Calculations on interstitial Cl in amorphous In-Ga-Zn oxide (In:Ga:Zn = 1:2:1) (at a site where it rests at charge -1 as a chloride ion, with Cl bonded to Zn at 2.30 Å, In at 2.94 Å, Fermi level at the conduction band minimum, against ½Cl2) with HISS (remark: a learned potential made the glass; not checked against measurements; one site in one model) yield an E_f (q = -1) of -0.38 eV. Calculations on a Zn atom (bonded to 4 O at 1.95 to 2.05 Å) in amorphous Ga-Zn oxide (Ga:Zn = 1:2) (defect-free, quenched sample 1) with r²SCAN (remark: such values missed their lab check; a learned potential made the glass; the sign means little, as η is near 1) yield a zinc-67 quadrupolar coupling C_Q of -20.1 MHz and an EFG tensor asymmetry of 0.97. Calculations on the Al_Zn–Mg_Zn pair in wurtzite zinc monoxide (P6₃mc, no. 186) (charge +1, atom: Mg with 4 O at 1.95 to 2.01 Å, part of the defect) with HSE06 ΔSCF on r2SCAN geometries (remark: such values missed their lab check, which had only other elements; the frozen core may make Mg's shifts 10 to 20% too large) yield a Mg 2p BE shift referenced to the magnesium-on-zinc defect with charge 0 of 0.63 eV. Calculations on the isolated neutral N–As diatomic system (lowest electronic state found, classical scattering by the repulsive part of the potential, by centre-of-mass energy) with scalar-relativistic LDA (remark: not checked against measurements) yield a momentum-transfer cross section at 100 eV of 2.36 Å², a momentum-transfer cross section at 300 eV of 1.35 Å², a momentum-transfer cross section at 1000 eV of 0.625 Å² and a momentum-transfer cross section at 3000 eV of 0.274 Å². Calculations on a Si atom (bonded to 4 O at 1.60 to 1.63 Å; 0.6 Å into the amorphous SiO2 from the interface) in a stack of o-Hf₀.₅Zr₀.₅O₂(100) on a-SiO₂ with HSE (remark: one small model of the interface; the alloy is an ordered stand-in) yield an IAO partial charge on Si in the ground state of 1.75 e. With LAK on r2SCAN geometries, we obtain for an O atom (neighbours Zn at 1.98 Å (which has 4 O), Zn at 2.00 Å (4 O), Zn at 2.01 Å (3 O), Zn at 2.09 Å (4 O); 2.47 Å from the defect) at an O vacancy (charge +1; the missing O was bonded to 3 Zn; nearest metals Zn at 1.9 Å, Zn at 1.9 Å, Zn at 2.5 Å, Zn at 3.0 Å and Zn at 3.0 Å) in amorphous 1:1:4 indium-gallium-zinc oxide (remark: not checked against measurements; a learned potential made the glass; it may ionize in a larger cell; this form is never the stable one in HSE06) an A_iso(¹⁷O) of -76.7 MHz, a principal value of A(¹⁷O) with the smallest magnitude of -71.3 MHz, an oxygen-17 principal hyperfine parameter A of intermediate magnitude of -71.4 MHz and a largest-magnitude principal value of the ¹⁷O hyperfine tensor of -87.4 MHz. With r2SCAN ΔSCF, we obtain for the metal atom (of those within 4 Å) whose 1s level changes most at an O vacancy (charge +2) in amorphous 2:1:2 indium-gallium-zinc oxide (remark: not checked against measurements; a learned potential made the glass; without the cell's charged background, about 0.2 eV higher per unit of positive charge; some sites include a lasting rearrangement of the glass) an In 3d binding energy minus its mean value in the defect-free film (averaged over 9 In sites) of 0.52 eV, a lower end of the range of In 3d binding-energy shifts ΔEb at 9 In sites (zero at the In mean of the film without defects) of 0.14 eV, an In 3d binding energy minus its mean over In atoms in the defect-free film, highest of 9 sites where the atom in question is In of 0.79 eV, an In 3d ⟨ΔEb⟩ over the 3 sites with bonds to 4 O (zero at the mean In binding energy of the film without defects) of 0.55 eV, an In 3d ⟨ΔEb⟩ over the 4 sites with bonds to 5 O (zero at the mean In binding energy of the film without defects) of 0.49 eV and a Zn 2p binding energy minus its mean value in the defect-free film (averaged over 5 Zn sites) of -0.02 eV. Calculations on a single Ga atom inserted into an amorphous SiCN:H network with 39 at.% H (charge 0, mean over cells) with DD-PBE0 on r2SCAN geometries (remark: not checked against measurements; the glass is a bond-switching model; a lower path may be missing; charge or spin leaves the guest in some cells) yield a migration barrier over 10 Å from the lowest-energy site of 1.82 eV.